Simulation summary

| Formula | Space group | System | lab value | Theory | Remark | Result |
|---|---|---|---|---|---|---|
| Hf<sub>3</sub>O<sub>12</sub>Pb<sub>4</sub>Ti | R3 | - | - | DFT (r2SCAN) | - | electronic dielectric permittivity ε<sub>el</sub> (r2SCAN meta-GGA) 5.77 |
| germanium monotelluride (GeTe) | Cmc2<sub>1</sub> | - | GeTe (R3m): optical gap = 0.8 eV (crystalline, approximate absorption edge, probably Burstein-shifted above the true gap) | hybrid DFT (HSE06) | - | calculated bandgap energy 0.93 eV |
| NNb<sub>4</sub>O<sub>3</sub>(211) | Pm-3m | - | - | DFT (r2SCAN) | - | surface energy 0.05 J m-2 |
| GeSe<sub>4</sub>Zn<sub>2</sub> | I-42m | temperature: 900, bands: hse06, carriers: electrons, doping: 19 | - | phonons at Γ and the response to a field (r2SCAN) | - | static dielectric constant used in AMSET 9.5; effective polar phonon frequency in energy units 26 meV |
| GeLiO<sub>4</sub>Rh | Imma | - | - | hybrid DFT (HSE06) | - | calculated min. direct gap 3.81 eV |
| beryllium silicon nitride (BeSiN<sub>2</sub>) | P-42c | - | BeSiN2 (wurtzite, P63mc): density = 3.24 g/cm³ (calculated from lattice parameters, X-ray) | DFT (r2SCAN) | - | calculated density 3.26 g/cm^3; energy above the lowest-energy combination of other phases 6 meV per atom; cohesive energy of the solid 5.90 eV atom⁻¹ |
| Bi<sub>3</sub>Ge<sub>3</sub>LaS<sub>9</sub>Se<sub>3</sub> | Cc | - | - | DFT (r2SCAN) | - | calculated bandgap energy 1.71 eV |
| CaN<sub>4</sub>Ti<sub>3</sub> | R-3m | - | - | DFT (r2SCAN) | - | bulk resistivity times mean free path, ρ<sub>0λ</sub> 18.1 10⁻¹⁶ Ω m²; ρ<sub>0λ</sub> along the optimal transport axis 15.9 10⁻¹⁶ Ω m²; resistivity–mean free path product along the least favorable axis 25.2 10⁻¹⁶ Ω m²; spin polarization of the current (negative for minority spin) 0.00 % |
| SrMn(CO3)2 | R32 | - | - | HSE06, on the structure from r2SCAN+U, of the electrons alone, at long wavelengths | - | optical birefringence 0.178; refractive index 1.650 |
| FeGe<sub>4</sub>Mn<sub>3</sub> | R3 | - | - | DFT (r2SCAN) | the magnetic order is undecided | net magnetization 1.18 Bohr magnetons per atom |
| I<sub>6</sub>NbTl | R3 | - | - | G0W0 with spin-orbit coupling | - | calculated bandgap energy 1.21 eV |
| BiScTe<sub>3</sub> | C2/c | - | - | r2SCAN+D4 | - | B<sub>0</sub> 26 GPa |
| rock-salt neodymium mononitride | - | - | - | DFT (r2SCAN) | - | modulus of elasticity in shear 103 GPa; Young's modulus E 250 GPa |
| LaO<sub>5</sub>Tc | Cc | - | - | r2SCAN with independent particles and HSE06's gap | - | spread of the absorption onset energy E<sub>onset</sub> between polarisations 0.98 eV; IPA optical dielectric constant 5.42; theoretical maximum solar cell efficiency for a film 500 nm thick 6.9 %; absorption coefficient at 589 nm 0.00 per μm |
| nickel monophosphide (NiP) | Fm-3m | - | - | r2SCAN, quasi-harmonic to first order | - | r2SCAN-calculated average linear thermal expansivity at room temperature 6.1 ppm/°C; average linear thermal expansion coefficient from 300 to 1000 K calculated with r2SCAN 7.3 ppm/°C; mode-averaged Grüneisen parameter at room temperature calculated with the r²SCAN functional 0.47; isochoric temperature derivative of pressure at room temperature from r2SCAN 1.08 MPa/K |
| B<sub>2</sub>BeSc | P-3m1 | - | - | DFT (r2SCAN) | - | B<sub>0</sub> 153 GPa |
| Cs<sub>2</sub>HgSe<sub>4</sub>Si | Fddd | - | - | DFT (r2SCAN) | - | E<sub>form</sub> -0.96 eV atom⁻¹ |
| AlO<sub>6</sub>VW | Cmmm | - | - | r2SCAN+U | - | calculated density 6.51 g/cm^3; energy above the lowest-energy combination of other phases 14 meV per atom |
| GeInPS | P6<sub>3</sub>mc | - | - | hybrid DFT (HSE06) | - | electron complexity factor (HSE06) 12.4; minimum eigenvalue of the electron effective mass tensor at the HSE06 level 0.32 m_0; HSE06 electron effective mass along the heaviest direction 1.18 m_0; minimum vertical separation between the two lowest conduction bands near the CBM (HSE06) 0.00 eV; assured HSE06 conduction-band complexity factor 2.9; assured conduction-band density of states effective mass at the HSE06 level 0.73 m_0 |
| Al<sub>3</sub>As<sub>4</sub>In | R3m | - | - | r2SCAN+rVV10 | - | net magnetization 0.00 Bohr magnetons per atom |
| Cu<sub>3</sub>K<sub>3</sub>S<sub>2</sub>Se | Cmcm | - | - | r2SCAN+rVV10 | - | net magnetization 0.00 Bohr magnetons per atom |
| zinc cobaltite (ZnCo<sub>2</sub>O<sub>4</sub>) | P4<sub>1</sub>22 | - | - | DFT (r2SCAN) | - | E<sub>form</sub> -1.34 eV atom⁻¹ |
| WSiP3 | P63/mmc | - | - | hybrid DFT (HSE06) | - | calculated bandgap energy 0.83 eV |
| Mg3Sb2 | R-3c | - | Mg3Sb2 (P-3m1): formation enthalpy = -68.1 kcal/mol | r2SCAN+rVV10 | - | E<sub>form</sub> -0.44 eV atom⁻¹ |
| BiNb<sub>7</sub> | Pm-3 | - | - | DFT (r2SCAN) | - | modulus of elasticity in shear 76 GPa; Young's modulus E 197 GPa |
| S<sub>10</sub>Se<sub>5</sub>Si<sub>4</sub>Sn<sub>8</sub>Te | P1 | - | - | r2SCAN+rVV10 | - | modulus of elasticity in shear 12 GPa; Young's modulus E 31 GPa |
| yttrium sulfide fluoride (YSF) | P-6m2 | - | - | DFT (r2SCAN) | - | electronic dielectric permittivity ε<sub>el</sub> (r2SCAN meta-GGA) 5.27 |
| P<sub>7</sub>Rb<sub>2</sub>Tl | Cc | - | - | r2SCAN+rVV10 | - | cell volume per atom 28.4 Å^3/atom |
| AlBe<sub>4</sub>SbTe<sub>4</sub> | R3m | temperature: 300 | - | r2SCAN+rVV10 | - | r2SCAN Boltzmann-transport lattice thermal conductivity κ<sub>l</sub> along the best-conducting direction at room temperature 38.61 W m⁻¹ K⁻¹; direction-averaged phonon thermal conductivity of the isotopically pure crystal at room temperature from the Boltzmann transport equation with r2SCAN 43.17 W m⁻¹ K⁻¹; fractional four-phonon contribution to the inverse lifetime of heat-carrying phonons at room temperature from Boltzmann transport theory at the r2SCAN level 9.3 %; Λ at κ<sub>cum</sub>/κ<sub>L</sub> = 0.5 (r2SCAN phonon BTE, 300 K) 112.7 nm; κ<sub>L</sub> along a at room temperature (BTE, r2SCAN) 38.61 W m⁻¹ K⁻¹; b-axis κ<sub>l</sub> at room temperature obtained by solving the BTE with the r²SCAN functional 38.61 W m⁻¹ K⁻¹ |
| calcite-type vanadium borate | R-3c | temperature: 300, grain: 50 | - | r2SCAN+U | without scattering by spins | largest eigenvalue of κ<sub>lat</sub> (r2SCAN+U, phonon BTE, T = 300 K) 32.62 W m⁻¹ K⁻¹; κ<sub>l</sub>,avg (300 K, isotopically pure, BTE, r²SCAN+U) 32.44 W m⁻¹ K⁻¹; κ<sub>ph</sub>,a (300 K, r2SCAN+U BTE) 32.62 W m⁻¹ K⁻¹; b-axis κ<sub>L</sub> at room temperature from the phonon BTE with r2SCAN+U 32.62 W m⁻¹ K⁻¹; r²SCAN+U Boltzmann transport lattice thermal conductivity κ<sub>lat</sub> along [001] at room temperature 31.21 W m⁻¹ K⁻¹ |
| Fe8NiPd3 | P4/mmm | start: PBEsol | - | G0W0 from PBEsol | - | inelastic lifetime τ of 2 eV electrons from PBEsol-based G0W0 2.1 fs; PBEsol+G₀W₀ inelastic mean free path (IMFP) of 2 eV electrons 0.8 nm; τ<sub>h</sub> at 2 eV (G₀W₀, PBEsol starting point) 2.4 fs; PBEsol+G₀W₀ inelastic mean free path (IMFP) of 2 eV holes 0.5 nm; PBEsol+G₀W₀ inelastic mean free path (IMFP) of 5 eV electrons 1.1 nm; IMFP of majority-spin electrons relative to minority-spin electrons at 2 eV (single-shot GW, PBEsol orbitals) 30.8 |
| lithium metatitanate (Li<sub>2</sub>TiO<sub>3</sub>) | Immm | - | - | r2SCAN+U | - | modulus of elasticity in shear 97 GPa; Young's modulus E 235 GPa |